Simulation summary

Calculations on Co12 Ni1 Pt1 Rh2 (I4/mmm, #139) with r2SCAN yield a near-Fermi-level density of states (DOS, window half-width ≈ 0.4 eV) of 0.846 states/eV per atom, a spin polarization ratio near the Fermi energy of -67.44 % and a largest local magnetic moment (spin contribution) of 2.016 μB.